Calculated properties

Y2Os3Be in P63/mmc
functional: r2SCAN, from the optical spectrum
plasma energy of the free electrons: 3.56 eV

Zr2CBr2 in P-3m1
functional: r2SCAN, from the optical spectrum
plasma energy of the free electrons: 2.24 eV

MgHgIn in I4mm, #107
functional: r2SCAN, from the optical spectrum
plasma energy of the free electrons: 7.50 eV

BaPdGe in P2$_1$3, #198
functional: r2SCAN, from the optical spectrum
plasma energy of the free electrons: 2.13 eV

Y$_3$Th$_{12}$P$_{16}$ in Im$\bar{3}$m, #229
functional: r2SCAN, from the optical spectrum
plasma energy of the free electrons: 3.73 eV

MgCuGa in P63/mmc, wavelength: 250, thickness: 10
functional: PBEsol, from the optical spectrum
plasma energy of the free electrons: 7.72 eV

ScRh$_4$PtP in P4/mmm, #123
functional: r2SCAN, from the optical spectrum
plasma energy of the free electrons: 4.71 eV

BaMg$_2$SnGe in P4/nmm, #129, wavelength: 633, thickness: 10
functional: r2SCAN+rVV10, from the optical spectrum
plasma energy of the free electrons: 4.16 eV

Li4PdPt3 in P-6m2
functional: r2SCAN, from the optical spectrum
plasma energy of the free electrons: 6.81 eV

SrPdIn2 in Cmcm
functional: r2SCAN, from the optical spectrum
plasma energy of the free electrons: 4.42 eV

Lu$_3$Ni$_3$Pb$_2$ in Cmcm, #63, wavelength: 633, thickness: 10
functional: r2SCAN+rVV10, from the optical spectrum
plasma energy of the free electrons: 4.29 eV

HfTa$_{12}$O$_{29}$ in I$\bar{4}$m2, #119
functional: r2SCAN, from the optical spectrum
plasma energy of the free electrons: 3.28 eV

CaSn$_4$ in I4/m, #87
functional: r2SCAN, from the optical spectrum
plasma energy of the free electrons: 5.10 eV

LiYI$_3$ in P6$_3$22, #182
functional: r2SCAN+rVV10, from the optical spectrum
plasma energy of the free electrons: 2.32 eV

D024 TiPt3 in P63/mmc, wavelength: 633, thickness: 10
functional: r2SCAN, from the optical spectrum
plasma energy of the free electrons: 1.66 eV

Zr6RuTe2 in P-62m, wavelength: 633, thickness: 10
functional: r2SCAN, from the optical spectrum
plasma energy of the free electrons: 3.52 eV